DFT results

According to DFT-r2SCAN, AuAg$_8$Mg$_2$ (space group C2/m) has an avg. Bader charge (Mg) of 1.55 e, an avg. Bader charge (Ag) of -0.34 e and an avg. Bader charge (Au) of -0.40 e.

According to DFT-r2SCAN, Sr$_4$N$_2$S (space group Cmcm) has an electric field gradient (EFG) V$_{zz}$ at nitrogen nuclei of -0.95 ×10²¹ V/m², an asymmetry parameter of the electric field gradient at N of 0.47, a magnitude of C$_Q$(N) of 0.472 MHz, a maximum nitrogen nuclear quadrupole resonance (NQR) frequency of 0.409 MHz, an electric field gradient (EFG) V$_{zz}$ at sulfur nuclei of -2.66 ×10²¹ V/m² and an asymmetry parameter of the electric field gradient at S of 0.67.

According to DFT-r2SCAN, GaZn$_4$Mg$_5$ (space group P4/mmm) has a 400–700 nm absorption cross section per volume of a sphere in water in the small-particle limit of 9.0 μm²/μm³ and a 700–1350 nm absorption cross section per volume of a sphere in water in the small-particle limit of 0.76 μm²/μm³.

At the r2SCAN shifted to the HSE06 gap level, VNbSrO$_6$ (space group P3) shows a refractive index at 589 nm (E ⊥ c) of 2.27 and a refractive index along the c axis at 589 nm of 1.96.

At the DFT-r2SCAN level, RhNi$_4$ (space group I4/m) shows an average Bader volume per Ni atom of 10.5 Å³ and an average Bader volume per Rh atom of 14.4 Å³.

At the DFT-r2SCAN level, In$_5$AgRh$_4$ (space group P4/mmm) shows a compression modulus of 136 GPa.

At the DFT-HSE06 level, Zn$_2$Cd$_2$KP$_3$ (space group R$\bar{3}$m) shows a computed E$_g$^dir of 1.06 eV and a computed band gap including spin-orbit coupling of 1.05 eV.

At the DFT-r2SCAN level, CuPdCa$_3$ (space group P2$_1$/m) shows a compression modulus of 38 GPa.

At the DFT-r2SCAN level, AgPd$_{10}$Mg$_6$ (space group P$\bar{3}$1m) shows an avg. Bader charge (Mg) of 1.59 e, an avg. Bader charge (Pd) of -0.91 e and an avg. Bader charge (Ag) of -0.37 e.

According to DFT-r2SCAN, Mg6IrAg5 (space group Immm) has a 400–700 nm absorption cross section per volume of a sphere in water in the small-particle limit of 17 μm²/μm³ and a 700–1350 nm absorption cross section per volume of a sphere in water in the small-particle limit of 2.7 μm²/μm³.

At the DFT-r2SCAN level, Sc2Ni2Au (space group P4/mbm) shows a CIELAB lightness L* of 78, a CIE a* of 1, a colour coordinate b* of 2 and a CIELAB chroma of 2.

According to r2SCAN+rVV10, OsKH$_2$Cl$_8$ (space group P$\bar{1}$) has an electron DOS effective mass of 18 m_e, a N$_C$ (300 K) of 1.9e+21 per cm³, an energy of the next same-spin conduction band above the lowest conduction band of 0.00 eV, an effective mass of a hole (m*$_h$) of 6.4 m_e, a m*$_{DOS}$,h of 6.9 m_e and a hole effective density of states (Nv) at 300 K of 4.6e+20 per cm³.

At the DFT-r2SCAN level, SnIn$_2$CuBa (space group I4mm) shows an electric field gradient (EFG) V$_{zz}$ at tin nuclei of -3.23 ×10²¹ V/m² and an asymmetry parameter of the electric field gradient at Sn of 0.00.

According to r2SCAN+rVV10, RbMg3CdSb3 (space group Pmm2) has a ratio of bulk modulus to shear modulus of 1.89, a longitudinal wave velocity of 3.21 km s⁻¹, a shear sound velocity of 1.79 km s⁻¹, a Debye-averaged speed of sound of 1.99 km s⁻¹, a Debye temperature of 189 K and a theoretical minimum κ$_L$ of 0.38 W/m-K.

According to r2SCAN+U+rVV10, VMnTlBr$_6$ (space group C2) has an average Bader volume per Tl atom of 32.4 Å³, an average Bader volume per Mn atom of 12.2 Å³, an average Bader volume per V atom of 10.4 Å³ and an average Bader volume per Br atom of 36.7 Å³.

At the DFT-r2SCAN level, Ga$_4$Au$_3$MgBa$_2$ (space group P$\bar{4}$m2) shows a bare Drude plasma energy of 4.39 eV, a smallest eigenvalue of the unscreened plasma frequency tensor of 3.70 eV, a ħω of the lowest plasmon of 10.98 eV, a plasmonic quality factor −ε$_1$/ε$_2$ at 633 nm of 0.43, an absorptance averaged over the solar spectrum in the opaque limit of 38 % and a T$_{vis}$ of a 10 nm film of 32 %.